Q: What does PBEsol ΔSCF on r²SCAN+rVV10 geometries give for TiN(111), with a full layer of O in the places of the next N (remark: its lab check passed, but had no case like this; an idealized termination; its calibration, in a metal, may not carry over)?
A: The E_B(Ti 2p3/2) in the bulk (interior line, E_F = 0, calibrated to one experimental peak) is 454.76 eV.

Task: estimate the RPBE-D3//r²SCAN+rVV10 result for H2S adsorbed at the a-HfO2 surface with an F density of 6.7 per nm² (molecular adsorption, coverage 0.84 nm⁻²) (remark: not checked against measurements; one small patch, and a learned potential made the glass; the surface is metastable, as it has a lower form).
Answer: adsorption energy (negative if bound) -0.73 eV

Task: estimate the ωB97M-V//ωB97X-D3(BJ) result for the gas-phase dissociative electron attachment e⁻ + Ag(CO) → Ag⁻ + CO (remark: not checked against measurements).
Answer: 0 K thermochemical limit for the reaction -1.06 eV

Q: What does r²SCAN+rVV10//rev-vdW-DF2 give for the reaction CH3CCN(CH3)CH3* → N(CH3)2* + CH3CC* on Al/Ni-terminated NiAl(110) (remark: the same calculation in rev-vdW-DF2 missed its lab check)?
A: The forward activation barrier from the adsorbed reactant is 0.62 eV and the apparent activation energy relative to the gas-phase reactant is -1.93 eV.